Calculated properties

With r2SCAN + Boltzmann transport with electron-phonon scattering, we obtain for tetragonal Zr2Ga [I4/mcm] (remark: this method missed its lab check on Hall coefficients for a constant mean free path) a weak-field ordinary Hall coefficient at 295 K with the magnetic field along the a axis of 0.610 ×10⁻¹⁰ m³/C, a 295 K low-field ordinary Hall coefficient (B along c, electrons negative, holes positive) of 3.20 ×10⁻¹⁰ m³/C, a directionally averaged low-field Hall coefficient R_0 at T = 295 K of 1.47 ×10⁻¹⁰ m³/C and a μ_Hall (295 K, e-ph scattering only, from direction-averaged quantities) of 4.0 cm² V⁻¹ s⁻¹.
Calculations on orthorhombic Y5Ge4 [Cmce] (r2SCAN structure, axes b < c < a) with HSE06 + Boltzmann transport with a constant relaxation time (remark: the same calculation in r2SCAN missed its lab check on Hall coefficients for a constant mean free path; so anisotropic that a polycrystal's value can lie far from the mean) yield a weak-field ordinary Hall coefficient at 295 K with the magnetic field along the a axis of 15.0 ×10⁻¹⁰ m³/C, a 295 K ordinary Hall coeff. (low field, B along b, − for electrons, + for holes) of 2.67 ×10⁻¹⁰ m³/C, a 295 K low-field ordinary Hall coefficient (B along c, electrons negative, holes positive) of 6.70 ×10⁻¹⁰ m³/C and a directionally averaged low-field Hall coefficient R_0 at T = 295 K of 8.11 ×10⁻¹⁰ m³/C.
With r2SCAN + spin-orbit coupling + Boltzmann transport with a constant relaxation time, we obtain for Re3N [P-6m2] (r2SCAN structure) (remark: the same calculation in r2SCAN missed its lab check on Hall coefficients for a constant mean free path) a weak-field ordinary Hall coefficient at 295 K with the magnetic field along the a axis of 0.134 ×10⁻¹⁰ m³/C, a 295 K low-field ordinary Hall coefficient (B along c, electrons negative, holes positive) of -1.80 ×10⁻¹⁰ m³/C and a directionally averaged low-field Hall coefficient R_0 at T = 295 K of -0.512 ×10⁻¹⁰ m³/C.
Calculations on orthorhombic K3Au5Tl [Imma] (r2SCAN structure, axes a < c < b) with HSE06 + Boltzmann transport with a constant relaxation time (remark: the same calculation in r2SCAN missed its lab check on Hall coefficients for a constant mean free path) yield a weak-field ordinary Hall coefficient at 295 K with the magnetic field along the a axis of -20.4 ×10⁻¹⁰ m³/C, a 295 K ordinary Hall coeff. (low field, B along b, − for electrons, + for holes) of -8.27 ×10⁻¹⁰ m³/C, a 295 K low-field ordinary Hall coefficient (B along c, electrons negative, holes positive) of -1.89 ×10⁻¹⁰ m³/C and a directionally averaged low-field Hall coefficient R_0 at T = 295 K of -10.2 ×10⁻¹⁰ m³/C.